{"formula": "Hf5ZrO6", "sg": "P-6, no. 174", "case": "sheared by +4.5% between the [1-100] and [0001] axes", "xc": "SevenNet-0 (machine-learned potential)", "lowest optical phonon at the zone centre (negative if imaginary) [cm⁻¹]": 79.06}
{"formula": "Sr3SeO6", "sg": "R-3, no. 148", "case": "in the unit cell of Ba3SeO6", "xc": "r2SCAN0", "computed smallest direct gap [eV]": 4.974}
{"formula": "RuB", "sg": "P63/mmc", "xc": "r2SCAN+rVV10", "volume [Å³ per atom]": 10}
{"formula": "BaAuO2", "sg": "P63/mmc, no. 194", "case": "sheared by +2.25% between the [0001] and [11-20] axes", "xc": "r2SCAN", "lowest optical phonon at the zone centre (negative if imaginary) [cm⁻¹]": 25.10}
{"formula": "HfW2Si6", "sg": "C222", "xc": "vdW-DF-C09", "computed band gap [eV]": 0.0}
{"formula": "ZrNiCuAl", "sg": "P63mc", "xc": "PBEsol", "resistivity at 300 K [μΩ cm]": 40}
{"formula": "Cu3Sc3SiSe8", "sg": "P-4, no. 81", "case": "-3.6% (001) biaxial strain, out-of-plane dimension fixed", "xc": "PET-OMAD-S (machine-learned potential)", "remark": "without LO-TO splitting", "highest zone-center phonon frequency [cm⁻¹]": 423}
{"formula": "HgSc4As4S", "sg": "R3m, no. 160", "xc": "r2SCAN+D3(BJ)", "mean electron effective mass [electron masses]": 0.42}
{"formula": "CdZn4S4Se", "sg": "I-4m2, no. 119", "xc": "SCAN+rVV10", "mean electron effective mass [electron masses]": 0.17}
{"formula": "Mg2HgZn2Se5", "sg": "R3m", "case": "+3% uniaxial strain along [11-20]", "xc": "HSE06", "computed smallest direct gap [eV]": 1.385, "energy relative to the unstrained cell [meV/atom]": 3.861, "uniaxial stress, positive in tension [GPa]": 1.597}
{"formula": "Mg2ZnCdTe4", "sg": "Pm", "case": "-2.4% biaxial strain in the (001) plane", "xc": "PBEsol", "static dielectric constant": 9}
{"formula": "CdHg2ZnS4", "sg": "I-42m, no. 121", "xc": "PET-OMAD-S (machine-learned potential)", "volume [Å³ per atom]": 23}
{"formula": "La3YO8", "sg": "Cm", "xc": "PBEsol", "computed smallest direct gap [eV]": 3.550}
{"formula": "Al2Se5", "sg": "C2/m, no. 12", "xc": "optB88-vdW", "computed smallest direct gap [eV]": 1.464}
{"formula": "TiV2Mo", "sg": "Fm-3m, no. 225", "xc": "r2SCAN", "remark": "doubtful", "resistivity at 300 K [μΩ cm]": 42}
{"formula": "L12 PtNi3", "sg": "Pm-3m, no. 221", "case": "ε_biax = +1.5% in the (001) plane", "xc": "PBEsol", "density of states within about 0.2 eV of the Fermi level [states/eV per atom]": 1.617, "mean Fermi velocity [10⁵ m/s]": 2.567, "spin polarisation near the Fermi level [%]": -63.95, "largest spin moment on one atom [μB]": 0.733, "energy relative to the unstrained cell [meV/atom]": 4.661, "mean in-plane stress, positive in tension [GPa]": 4.077}
{"formula": "PbCdSSe", "sg": "R3m, no. 160", "xc": "r2SCAN", "computed smallest direct gap [eV]": 1.309}
{"formula": "CsSr2F5", "sg": "I4/mmm", "xc": "PBEsol", "remark": "without LO-TO splitting", "highest zone-center phonon frequency [cm⁻¹]": 367}
{"formula": "CdRhNiIn", "sg": "F-43m", "xc": "rSCAN", "density of states within about 0.2 eV of the Fermi level [states/eV per atom]": 0.590, "mean Fermi velocity [10⁵ m/s]": 4.714}
{"formula": "ZrW3B4", "sg": "Pmm2", "xc": "PET-OMAD-S (machine-learned potential)", "shear modulus (Hill average) [GPa]": 164.2, "Young's modulus (Hill average) [GPa]": 409.1, "Poisson's ratio (Hill average)": 0.245, "longitudinal speed of sound in a polycrystal [km/s]": 6.094, "transverse speed of sound in a polycrystal [km/s]": 3.539, "elastic Debye temperature [K]": 528.0}
{"formula": "InGaZnO4", "sg": "R3m, no. 160", "case": "uniaxial strain ∥ [1-100]: -0.75%", "xc": "HSE06", "computed band gap [eV]": 3.0, "measured": "unstrained InGaZnO4 (R-3m): band gap = 3.5 eV (single crystal)"}
{"formula": "AlIn3P3Sb", "sg": "Pm, no. 6", "case": "uniaxial strain ∥ [100]: +2.4%", "xc": "r2SCAN", "longest distance from In to its first shell of neighbours [Å]": 2.796, "mean transverse strain [%]": -0.789}
{"formula": "Zn6Ag2B", "sg": "Fm-3m, no. 225", "xc": "optB86b-vdW", "remark": "doubtful", "density of states within about 0.2 eV of the Fermi level [states/eV per atom]": 0.371}
{"formula": "Fe2GaV", "sg": "Fm-3m, no. 225", "case": "ε_biax = -0.75% in the (001) plane", "xc": "PET-MAD-S 1.6 (machine-learned potential)", "volume [Å³ per atom]": 11}
{"formula": "Li4CdN2", "sg": "R-3m, no. 166", "xc": "PBEsol", "static dielectric constant": 11}
{"formula": "Ga2AlN3", "sg": "I-4m2", "case": "-2.25% biaxial strain in the (110) plane", "xc": "PBEsol", "energy relative to the unstrained cell [meV/atom]": 10.23, "mean in-plane stress, positive in tension [GPa]": -6.433}
{"formula": "ordered Ga0.2Al0.8N", "sg": "Immm, no. 71", "case": "uniaxial strain ∥ [010]: +1.5%", "xc": "PBEsol", "energy relative to the unstrained cell [meV/atom]": 1.808, "uniaxial stress, positive in tension [GPa]": 4.544}
{"formula": "ScPd2Ga", "sg": "P4/mmm, no. 123", "xc": "r2SCAN", "density of states within about 0.2 eV of the Fermi level [states/eV per atom]": 0.473, "mean Fermi velocity [10⁵ m/s]": 5.611, "Drude plasma energy (mean over directions) [eV]": 5.305, "Drude plasma energy (in the basal plane) [eV]": 5.674, "Drude plasma energy (along c) [eV]": 4.476, "resistivity times mean free path, ρλ (mean over directions) [10⁻¹⁶ Ω m²]": 11.01}
{"formula": "LuNbSe4", "sg": "P2/c", "xc": "r2SCAN", "mean electron effective mass [electron masses]": 1.12}
{"formula": "Zr2PtPdSi2", "sg": "Pmn21, no. 31", "xc": "PBEsol", "remark": "without LO-TO splitting", "highest zone-center phonon frequency [cm⁻¹]": 374}
{"formula": "CdHgSnGeAs4", "sg": "I-4", "xc": "WC", "remark": "doubtful: it includes the strain energy of another functional's geometry", "energy of mixing from Cd2SnGeAs4 and Hg2SnGeAs4 in the I-42m structure [meV/atom]": 0.796}
{"formula": "Cd4HgS4Te", "sg": "Imm2", "case": "+2% biaxial strain in the (001) plane", "xc": "HSE06", "computed band gap [eV]": 1.2}